First-principles data

the reaction CH3C(CH2)O* + O* → CH2C(CH2)O* + OH* on Ru(10-15)
functional: harmonic transition-state theory on rev-vdW-DF2
remark: this method missed its lab check on barriers; the barrier may be too low, as DFT didn't follow the whole path
log₁₀(k1/s⁻¹), forward step, per site with θ = 1 for each adsorbed reactant, T = 200 °C: -0.9
log₁₀(k1/s⁻¹), forward step, per site with θ = 1 for each adsorbed reactant, T = 300 °C: 1.4
log₁₀(k1/s⁻¹), forward step, per site with θ = 1 for each adsorbed reactant, T = 400 °C: 3.0
log10 kb (s⁻¹ per site, unit coverages) at 300 °C: 2.5

diamond (carbon), interstitial O atom (O_i), ground-state structure at each charge state q
functional: r2SCAN
defect relaxation volume for q = 0: 10.0 Å³
(dE_f/dε_∥)_min over orientations, (001) biaxial strain, tension positive, q = 0: -504 meV/%
maximum dE_f/dε over defect orientations for biaxial tensile strain in the (001) plane, charge state 0: -502 meV/%
lowest slope of formation energy vs. tensile strain among defect orientations, uniaxial stress along [110], charge 0: -453 meV/%
rate of change of the formation energy with uniaxial-stress tensile strain along [110], q = 0, highest value over orientations: -44 meV/%

adsorbate-free CoSi2(111) cut to expose an intact Si-Co-Si sandwich layer, surface Co atom (bonded to 7 Si, and to Cl of the adsorbate; 0.5 Å below the adsorbate-free surface's top heavy atom) beside reacted SiH3Cl (split into SiH3 (on Co and Si) and Cl (on Co and Si)), areal coverage of 0.91 per square nanometer
functional: r²SCAN ΔSCF on r²SCAN+rVV10 geometries
remark: its lab check passed, but had no case like this; other products may be lower
Co 2p3/2 core-level shift with respect to the substrate line: -0.31 eV
initial-state part of BE(Co 2p3/2) − BE(substrate Co 2p3/2): -0.13 eV
final-state component of the Co 2p3/2 CLS (referenced to the substrate line): -0.18 eV

the reaction HF* → F* + H* on Si-terminated tetragonal WSi2(112)
functional: rev-vdW-DF2
remark: not checked against measurements
energy of reaction with all species adsorbed separately: -2.08 eV

Hg1 Sr1 (Pm-3m, cubic), relaxed using the r2SCAN functional
functional: LAK + Boltzmann transport with a constant mean free path
remark: not checked against measurements
transverse orbital magnetoresistance Δρ/ρ at Bλ = 100 T nm (averaged over three axes): 1.3 %
transverse orbital magnetoresistance Δρ/ρ at Bλ = 1000 T nm (averaged over three axes): 32 %
longitudinal Lorentz-force magnetoresistance Δρ/ρ0 (three-axis mean, B × mean free path = 100 T nm): 0.42 %
longitudinal Lorentz-force magnetoresistance Δρ/ρ0 (three-axis mean, B × mean free path = 1000 T nm): 8.7 %

Al1 Mo3 (Pm-3n, cubic), bound F–vacancy pair, with the vacancy on the Mo site,, F coordination: 1 Al + 2 Mo
functional: r2SCAN
remark: rough, from a coarse k-mesh
V_rel: 0.4 Å³

second transition state in the aqueous cleavage of the Ge-Ge bond of GeH(GeH3)(SiH3)-GeH3 (a cluster model of SiGe) by F⁻, 3 further explicit waters, etchant at 1 mol/L, direct path with no adduct; at this point: Ge-O forms and H transfer
functional: ωB97M-V/SMD//B3LYP-D4
IAO partial charge of the central Ge: 0.54 e
partial charge on the leaving germanium from intrinsic atomic orbital analysis: -0.11 e
Wiberg bond order (WBO) of the forming germanium–oxygen bond: 0.36

gas-phase reaction YCl2Br → YCl2 + Br
functional: PBE0-D3(BJ)
Y-Br bond length to the leaving ligand in the reactant: 2.586 Å
total Wiberg-Mayer bond order to the leaving ligand: 0.97
relaxed force constant of the breaking bond: 166 N/m
q_Bader(leaving ligand) in the reactant: -0.70 e
non-ZPE-corrected dissociation energy to fragments in their unrelaxed geometries: 461 kJ mol⁻¹

monoclinic hafnium dioxide (P2_1/c, monoclinic), substitutional As impurity at the Hf site (As_Hf), N↑ − N↓ equivalent to 1 μB at q = -2 and 0 μB at q = -3
functional: DD-r²SCAN
remark: one charge is never the lowest (negative U); the same atoms are lower as another defect; the host also self-traps holes; such values missed their lab check
Eem for hole capture at q = -3 (vertical, if radiative): 4.37 eV

pre-abstraction complex for Ta(CH3)3Cl2 + H → Ta(CH3)3Cl + HCl (gas phase), spin multiplicity 2
functional: r²SCAN-D4//ωB97X-D3(BJ)
remark: not checked against measurements; strong spin-orbit coupling is left out
H − H(separated reactants) at 298 K: -14.2 kJ mol⁻¹

Mo(CO)6 on hydroxylated wz-ZnO(10-10) (3.0 terminal OH, 3.0 bridging OH, 3.0 H2O per nm²), coverage 0.75 × 10¹⁴ cm⁻², molecular state
functional: RPBE-D3//r²SCAN+rVV10
remark: not checked against measurements
E_ads (negative for stable adsorption): -0.48 eV

BN (boron nitride) (F-43m, cubic), substitutional O impurity at the N site (O_N), charge state -1
functional: r2SCAN
remark: such values missed their lab check, which had only other elements
initial-state B 1s BE shift vs. the perfect crystal (avg. of 3 atoms, 1.5 Å from defect center): 0.30 eV
initial-state B 1s BE shift vs. pristine bulk (one atom, 2.3 Å from defect center): -2.36 eV
initial-state B 1s BE shift vs. pristine bulk (one atom, 3.8 Å from defect center): -2.06 eV
initial-state B 1s BE shift vs. the perfect crystal (avg. of 2 atoms, 5.5 Å from defect center): -0.92 eV